DFT results

Compound, System, Theory, Remark, Result
aminated m-HfO₂(001) with 3.8 bridging NH₂/nm² and 3.8 bridging OH/nm², "reaction Mo(CO)6 → Mo(CO)5* + CO, 1.06 nm² supercell", HSE06-D3(BJ)//r2SCAN+rVV10, r2SCAN+rVV10 missed its lab check on barriers; the slab has a lower form, activation barrier from the adsorbed state 1.33 eV; energy of the transition state with respect to the separated reactants 0.57 eV
"amorphous MoO3 with 4.1 OH per nm² (a model of molybdenum's native oxide), carrying the product of Ru(cymene)(chd) → Ru(cymene)* + chd", "reaction Ru(cymene)* + H2 → RuH(cymene)* + H* (with that H on an atom that held the fragment), 1.46 nm² supercell", optB88-vdW//r2SCAN+rVV10, "not checked against measurements; a lower path may exist; from a constrained structure, not a true saddle; includes a rearrangement of the surface; one patch of a glass that a learned potential made; the precursor's own reaction is doubtful", activation barrier from the adsorbed state 0.32 eV
amorphous Al₂O₃ surface with an OH density of 7.2 nm⁻², "reaction O-H* + AsH3 → O-AsH2* + H2 (with that O pulled off the surface in the product's settled form, so that the unit has no bond to the surface), 1.11 nm² supercell", ωB97M-V//r2SCAN+rVV10, r2SCAN+rVV10 missed its lab check on barriers; a lower path may exist; one patch of a glass that a learned potential made; the slab has a lower form, activation barrier from the adsorbed state 2.23 eV; energy of the transition state with respect to the separated reactants 1.82 eV
"hydroxylated monoclinic ZrO2(-111), with 4.5 bridging OH per nm², carrying the product of O-H* + Mo(NMe2)4 → O-Mo(NMe2)3* + HNMe2", "reaction Mo(NMe2)3* + H2 → MoH(NMe2)2* + HNMe2 (with further changes of bonds), 1.33 nm² supercell", r2SCAN+rVV10, not checked against measurements; a barrierless path may exist; a bond of the adsorbed molecule is much longer than in the gas; includes a rearrangement of the surface; the precursor's own reaction is doubtful, activation barrier from the adsorbed state 0.92 eV
"model Ru native oxide: disordered RuO₂ overlayer on Ru(0001), 3.8 OH per nm²", "reaction C5H7O2* + H2O → Hacac + OH* at a full inhibitor layer of acetylacetone (enol) (bound by Hacac + OH* → C5H7O2* + H2O; 2.5 per nm²), 1.57 nm² supercell", rev-vdW-DF2//r2SCAN+rVV10, r2SCAN+rVV10 missed its lab check on layers' densities and losses; a higher saddle may lie on the way; an unconfirmed saddle; its electronic state is in doubt; one patch of a glass that a learned potential made; the saddle covers only an earlier part of the step, activation barrier from the adsorbed state 1.12 eV; energy of the transition state with respect to the separated reactants 0.14 eV
bare Pt(111), "reaction C2H3O2* → C2H2O + HO* at a full inhibitor layer of acetic acid (bound by AcOH → C2H3O2* + ½ H2; 7.2 per nm²), 1.67 nm² cell", optB88-vdW//r2SCAN+rVV10, r2SCAN+rVV10 missed its lab check on layers' densities and losses; a higher saddle may lie on the way; the saddle may be that of another motion, energy barrier to reaction 3.31 eV
Ge(100)-(2×1):H with one H per dimer atom, "reaction Si2H6 → SiH3* + SiH3*, 1.28 nm² supercell", r2SCAN+rVV10, this method missed its lab check on barriers; a lower path may exist, activation barrier from the adsorbed state 2.48 eV; energy of the transition state with respect to the separated reactants 2.11 eV
clean Cu(111), "reaction Mo(PhEt)2 → MoC8H10* + C8H10* (Mo(PhEt)2 = bis(ethylbenzene)molybdenum), 1.48 nm² supercell", RPBE//r2SCAN+rVV10, r2SCAN+rVV10 missed its lab check on barriers; crowded by its periodic images; the adsorbed molecule is an ion; the path was followed in a higher electronic state; the saddle may be that of another motion, activation barrier from the adsorbed state 2.42 eV
clean Ru(0001), "reaction Cu(hfac)2 → C10HCuF12O4* + H* (by C-H scission; Cu(hfac)2 = bis(hexafluoroacetylacetonato)copper), 1.57 nm² supercell", RPBE//r2SCAN+rVV10, r2SCAN+rVV10 missed its lab check on barriers; crowded by its periodic images; the adsorbed molecule has a nearly broken bond, activation barrier from the adsorbed state 1.26 eV
"bare cubic TaN(100), distorted", "reaction EtOH → OEt* + H* (by O-H scission, with the H going to the surface's N; EtOH = ethanol), 1.54 nm² supercell", r2SCAN+rVV10, this method missed its lab check on barriers; a structure isn't fully relaxed; the ideal slab's distortion is peculiar to this cell, activation barrier from the adsorbed state 0.26 eV; energy of the transition state with respect to the separated reactants -1.03 eV
Si(110):H with one Si–H bond per top-layer atom, "reaction Si-H* + MoO2Cl2 → Si-MoO2Cl* + HCl, 1.25 nm² supercell", rev-vdW-DF2//r2SCAN+rVV10, r2SCAN+rVV10 missed its lab check on barriers; a higher saddle may lie on the way; a spin crossing wasn't calculated; an unconfirmed saddle, activation barrier from the adsorbed state 1.68 eV; energy of the transition state with respect to the separated reactants 1.36 eV
bare TiN(100) slab, "reaction C2H5S* + H2 → C2H6S + H* at a full inhibitor layer of diethyl sulfide (bound by Et2S → C2H5S* + C2H5*; 2.2 per nm²), 1.78 nm² supercell", RPBE//r2SCAN+rVV10, r2SCAN+rVV10 missed its lab check on layers' densities and losses, activation barrier from the adsorbed state 0.37 eV; energy of the transition state with respect to the separated reactants 0.71 eV; E(adsorbed products) − E(separated reactants) 0.84 eV; overall energy change of reaction from isolated reactants to isolated products 0.72 eV; desorption energy E_des of the gas-phase product -0.12 eV
alpha-cristobalite SiO₂(101) with 4.9 surface NH₂ sites/nm², "reaction N-H* + Hf(NEtMe)4 → N-Hf(NEtMe)3* + HNEtMe (Hf(NEtMe)4 = tetrakis(ethylmethylamido)hafnium), 1.63 nm² supercell", ωB97M-V//r2SCAN+rVV10, "r2SCAN+rVV10 missed its lab check on barriers; the slab has a lower form; the surface is metastable, as it has a lower form", activation barrier from the adsorbed state 0.53 eV; energy of the transition state with respect to the separated reactants -0.50 eV
"amorphous Ta2O5 with 4.7 OH per nm², carrying the product of O-H* + Mo(NtBu)2(NMe2)2 → O-Mo(NtBu)2(NMe2)* + HNMe2", "reaction Mo(NtBu)2(NMe2)* + H2 → MoH(NtBu)2* + HNMe2, 1.27 nm² cell", HSE06-D3(BJ)//r2SCAN+rVV10, not checked against measurements; one patch of a glass that a learned potential made; the reference surface relaxed to a lower form; the slab has a lower form, activation barrier from the adsorbed state 1.10 eV; energy of the transition state with respect to the separated reactants 1.02 eV; E(adsorbed products) − E(separated reactants) -0.56 eV; overall energy change of reaction from isolated reactants to isolated products 0.75 eV; desorption energy E_des of the gas-phase product 1.30 eV
wurtzite CoO(0001) with 5.7 bridging OH per nm² (a model of cobalt's native oxide), "reaction C6H11O* + H* → C6H12O at a full inhibitor layer of 3-hexyne (bound by hexyne + H* → C6H11*; 2.8 per nm²), 1.40 nm² cell", optB88-vdW//r2SCAN+rVV10, r2SCAN+rVV10 missed its lab check on layers' densities and losses; the saddle may be that of another motion; this method nearly closes the oxide's gap, energy barrier to reaction 1.51 eV
bare TiC(100), "reaction RuCp2 → C10H9Ru* + H* (by C-H scission; RuCp2 = bis(cyclopentadienyl)ruthenium), 1.21 nm² cell", optB88-vdW//r2SCAN+rVV10, r2SCAN+rVV10 missed its lab check on barriers, activation barrier from the adsorbed state 0.99 eV; energy of the transition state with respect to the separated reactants 0.29 eV
a-Si₃N₄ with 4.3 NH₂/nm² and 4.3 NH/nm², "reaction N-H* + Rh(acac)3 → N-Rh(acac)2* + Hacac (Rh(acac)3 = tris(acetylacetonato)rhodium), 2.33 nm² supercell", HSE06-D3(BJ)//r2SCAN+rVV10, r2SCAN+rVV10 missed its lab check on barriers; a lower path may exist; its edge-sharing tetrahedra may be unusually reactive; one patch of a glass that a learned potential made; the slab has a lower form, activation barrier from the adsorbed state 1.70 eV; energy of the transition state with respect to the separated reactants 0.47 eV
hydroxylated wurtzite ZnO(0001) (5.6 bridging OH/nm²), "reaction O-H* + HfCp(NMe2)3 → O-Hf(C5H5)(NMe2)2* + HNMe2 (HfCp(NMe2)3 = (cyclopentadienyl)tris(dimethylamido)hafnium), 1.08 nm² supercell", r2SCAN+rVV10, "this method missed its lab check on barriers; a lower path may exist; a lower, reacted state exists; includes a rearrangement of the surface; other bonds change too; the adsorbed molecule has a nearly broken bond; the polar slab has an unscreened field", activation barrier from the adsorbed state 0.11 eV
clean Co(0001), "reaction C4H7O* → C3H7* + CO* at a full inhibitor layer of butanal (bound by butanal → C4H7O* + ½ H2; 6.1 per nm²), 1.47 nm² supercell", RPBE//r2SCAN+rVV10, r2SCAN+rVV10 missed its lab check on layers' densities and losses, energy barrier to reaction 1.23 eV
(0001) face of 4H-SiC with a single OH on every outermost silicon, "reaction O-H* + Ru(PhEt)(Et-chd) → O-Ru(PhEt)(Et-chd·H)* (Ru(PhEt)(Et-chd) = (1-ethyl-1,4-cyclohexadiene)(ethylbenzene)ruthenium), 0.98 nm² supercell", rev-vdW-DF2//r2SCAN+rVV10, r2SCAN+rVV10 missed its lab check on barriers; a lower path may exist; crowded by its periodic images; on the hexagonally stacked one of this polytype's two terraces, activation barrier from the adsorbed state 2.02 eV; energy of the transition state with respect to the separated reactants 1.24 eV
bare NiAl(110) slab, "reaction BuSH → SH* + C4H9* (BuSH = butanethiol), 0.92 nm² supercell", r2SCAN+rVV10, this method missed its lab check on barriers, activation barrier from the adsorbed state 0.97 eV; energy of the transition state with respect to the separated reactants 0.00 eV
Si₀.₅Ge₀.₅(100)-2×1 surface with one hydrogen atom bonded to each end of every dimer, "reaction Si-H* + MoCl5 → Si-Cl* + MoHCl4, 1.22 nm² supercell", r2SCAN+rVV10, this method missed its lab check on barriers; one random arrangement of the alloy; the saddle may be that of another motion, activation barrier from the adsorbed state 0.60 eV; energy of the transition state with respect to the separated reactants -0.24 eV
"amorphous Si₂N₂O surface terminated with 1.7 NH₂, 3.4 OH and 3.4 NH groups per nm²", "reaction N-H* + Ru(dmbd)(CO)3 → N-Ru(CO)3(dmbd·H)* (Ru(dmbd)(CO)3 = tricarbonyl(2,3-dimethylbutadiene)ruthenium), 1.18 nm² supercell", HSE06-D3(BJ)//r2SCAN+rVV10, r2SCAN+rVV10 missed its lab check on barriers; a lower path may exist; its edge-sharing tetrahedra may be unusually reactive; one patch of a glass that a learned potential made; the slab has a lower form, activation barrier from the adsorbed state 1.99 eV; energy of the transition state with respect to the separated reactants 1.11 eV
hydroxylated rutile SnO₂ (110) slab with 4.7 terminal OH/nm² and 4.7 bridging OH/nm², "reaction O-H* + MoOCl4 → O-MoCl4(OH)*, 1.29 nm² supercell", optB88-vdW//r2SCAN+rVV10, "r2SCAN+rVV10 missed its lab check on barriers; a lower, reacted state exists; includes a surface proton's move; other bonds change too; sensitive to the slab's thickness; the saddle may be that of another motion", activation barrier from the adsorbed state 0.77 eV